First-principles data

r2SCAN meta-GGA gives AgTiHf (P4/nmm) (remark: without LO-TO splitting) a maximum zone-center phonon frequency (no LO-TO splitting) of 281 cm^-1.

DFT (PBEsol) gives InMgSrRb (F4̄3m) an atomic volume of 36.7 Å³ per atom.

r2SCAN meta-GGA predicts that A15 IrV₃ (Pm3̄n) has a formation enthalpy of -0.56 eV per atom.

r2SCAN meta-GGA predicts that Cu₂ScLaO₄ (P3̄m1) has a lowest optical phonon frequency at Γ (imaginary shown as negative) of 36.57 cm^-1, a direction-averaged optical dielectric constant of 5.148, a static refractive index n(0) averaged over directions of 2.269 and a birefringence n∥ − n⊥ relative to the optic axis of -0.143.

DFT (PBEsol) predicts that Cu₃Mg₂Si (R3̄m) has a formation enthalpy of -0.24 eV per atom.

PBEsol+D3(BJ) predicts that In4AlGaAs4Sb2 (P1) (remark: doubtful: it includes the strain energy of another functional's geometry) has a formation enthalpy of -0.11 eV per atom.

optB86b-vdW gives SnRe₃Ge₂ (P6/mmm) a formation enthalpy of 0.40 eV per atom.

HSE06 hybrid DFT gives InKCs₂Cl₆ (Fm3̄m) a calculated bandgap energy of 5.08 eV.

r²SCAN+D3(BJ)-ATM gives SrCu2SiS4 (I-42m) (+3.6% biaxial strain in the (001) plane, other dimensions held) (remark: without LO-TO splitting) a maximum zone-center phonon frequency (no LO-TO splitting) of 492 cm^-1.

r2SCAN meta-GGA predicts that PtPd₃Co₄ (I4/mmm) has an atomic volume of 13.3 Å³ per atom.

r²SCAN-L predicts that TiHfCSb (P6̄m2) has an atomic volume of 16.2 Å³ per atom.

r2SCAN meta-GGA predicts that B2 FeCo (-3% biaxial strain in the (111) plane) has a lowest optical phonon frequency at Γ (imaginary shown as negative) of 274.9 cm^-1.

SevenNet-0+D3(BJ) (machine-learned potential) predicts that MgCaSeS (Amm2) has an atomic volume of 23.2 Å³ per atom.

r2SCAN meta-GGA gives Ga₂Al₃PAs₄ (Imm2) (remark: doubtful) an effective mass of electrons of 0.35 m_0.

DFT-LDA gives Hg4SSeTe2 (P3m1) (remark: without LO-TO splitting) a maximum zone-center phonon frequency (no LO-TO splitting) of 253 cm^-1.

r2SCAN meta-GGA gives GaSc₂N₃ (Pmmn) an atomic volume of 10.8 Å³ per atom.

Stillinger-Weber (force field) predicts that Zn5SSe3Te (R3m) (remark: without LO-TO splitting) has a maximum zone-center phonon frequency (no LO-TO splitting) of 425 cm^-1.

DFT (PBEsol) predicts that Hf2SnVO8 (Cmm2) has a G_VRH of 99.29 GPa, a Hill-averaged Young's modulus of 258.7 GPa, a maximum spin magnetic moment on a single atom of 0.830 Bohr magnetons, a Poisson's ratio (Voigt–Reuss–Hill average) of 0.303, a polycrystalline longitudinal sound velocity of 6.736 km s⁻¹ and a vt (polycrystal) of 3.583 km s⁻¹.

PET-OMat-S (machine-learned potential) predicts that Cd5S3SeTe (R3m) has an elastic tensor component C44 of 13.56 GPa, a Poisson's ratio (Voigt–Reuss–Hill average) of 0.349, a polycrystalline longitudinal sound velocity of 3.660 km s⁻¹, a vt (polycrystal) of 1.761 km s⁻¹ and an elastic-constant Debye temperature TD of 192.3 K.

r2SCAN meta-GGA gives BeCa₂N₂ (I4/mmm) (remark: without LO-TO splitting) a maximum zone-center phonon frequency (no LO-TO splitting) of 1235 cm^-1.

r²SCAN+D4 gives zincblende aluminium arsenide (-2% biaxial strain in the (111) plane) a static dielectric constant of 9.9. In experiments on unstrained AlAs (F-43m), the static permittivity is 10.06 (300 K).

DFT (PBEsol) predicts that CaRbSbI₆ (P312) (+1.5% biaxial strain in the (0001) plane, other dimensions held) has a lowest optical phonon frequency at Γ (imaginary shown as negative) of 14.04 cm^-1.

PET-OMAD-S (machine-learned potential) predicts that beryllium telluride (BeTe) (F4̄3m) has a mean phonon thermal conductivity κph at a temperature of 300 K of 89.58 W/(m·K) and a mean phonon thermal conductivity κph at 300 K, excluding phonon-isotope scattering of 173.9 W/(m·K).

PET-MAD-S 1.6 (machine-learned potential) gives WMoTa₁₀ (C2/m) (+0.75% biaxial strain in the (001) plane) a lowest optical phonon frequency at Γ (imaginary shown as negative) of 71.86 cm^-1.

r2SCAN meta-GGA gives Al₃InNSb₃ (R3m) a formation enthalpy of -0.12 eV per atom.

SCAN gives RuTi₂ (P3̄m1) a formation enthalpy of -0.61 eV per atom.

r2SCAN meta-GGA gives InGa4Sb3P2 (Imm2) a maximum zone-centre vibrational frequency of the computational cell of 351.5 cm^-1 and an energy relative to the composition-weighted average of InGa₄Sb₅ and InGa₄P₅ in their Imm2 forms of 51.61 meV atom⁻¹.

r²SCAN+SOC gives CuLaMg₂P₃ (P6₃/mmc) a formation enthalpy of -0.83 eV per atom.

DFT (PBEsol) gives Ag3AsSe4 (P-43m) (remark: doubtful) a DOS within ~0.2 eV of EF of 0.478 states/eV per atom.

rVV10 predicts that YHI₂ (P6₃/mmc) has a mass density of 5.308 g/cm3, a mean nearest-neighbor separation of 2.737 angstrom, a cell length a of 4.013 angstrom, a unit-cell edge length c of 15.42 angstrom and an avg. NN distance at the Y site (3 neighbors) of 2.317 angstrom.

r²SCAN+rVV10 gives BiTaLu₂O₈ (C2) a formation enthalpy of -2.92 eV per atom.

HSE06 hybrid DFT gives CuNiSb₂ (P3̄m1) (+2% biaxial strain in the (11-20) plane, other dimensions held) a DOS within ~0.2 eV of EF of 0.285 states/eV per atom, an average band velocity magnitude at EF of 9.180 10⁵ m/s, a total energy per atom referenced to zero strain of 9.087 meV atom⁻¹ and an average in-plane normal stress (+ tensile, − compressive) of 3.719 GPa.